{"compound": "NaBaZrBiO6", "space_group": "F-43m", "system": "+1% biaxial strain in the (001) plane", "method": "GLLB-SC", "remark": "doubtful", "reciprocal of the direction-averaged inverse hole effective mass [m0]": 1.640}
{"compound": "caesium lead triiodide", "space_group": "I4/mcm, no. 140", "system": "+3.6% uniaxial deformation along [100]", "method": "AM05", "reciprocal of the direction-averaged inverse hole effective mass [m0]": 0.229, "E(ε) − E(0) [meV atom⁻¹]": 1.888, "uniaxial stress (tension positive) [GPa]": 0.351}
{"compound": "MnCaO₂", "space_group": "C2/m, no. 12", "system": "(001)-plane biaxial strain: -1.6%", "method": "DFT (PBE)", "remark": "doubtful", "reciprocal of the direction-averaged inverse hole effective mass [m0]": 1.309}
{"compound": "ScCuCl₄", "space_group": "P2/m, no. 10", "system": "using the CuInCl₄ cell parameters", "method": "PBE+D3(BJ)", "remark": "doubtful", "reciprocal of the direction-averaged inverse hole effective mass [m0]": 2.223}
{"compound": "Mo4Se7Te", "space_group": "Cm", "system": "+2% uniaxial strain along [001], other dimensions held", "method": "GFN1-xTB (tight binding)", "reciprocal of the direction-averaged inverse hole effective mass [m0]": 2.307}
{"compound": "HgMg₅O₆", "space_group": "P2/m, no. 10", "method": "DFT (PBE)", "reciprocal of the direction-averaged inverse hole effective mass [m0]": 1.120}
{"compound": "ScB₇N₈", "space_group": "Cm, no. 8", "system": "under uniaxial strain of +3% in the [010] direction, other dimensions fixed", "method": "DFT-LDA", "remark": "doubtful", "reciprocal of the direction-averaged inverse hole effective mass [m0]": 1.966}
{"compound": "ordered In₀.₇₅Ga₀.₂₅P", "space_group": "R3m, no. 160", "system": "(0001)-plane biaxial strain: -2.4%", "method": "DFT (PBEsol)", "reciprocal of the direction-averaged inverse hole effective mass [m0]": 0.152, "E(ε) − E(0) [meV atom⁻¹]": 13.11, "average of the two in-plane principal stresses (tension taken as positive) [GPa]": -3.710}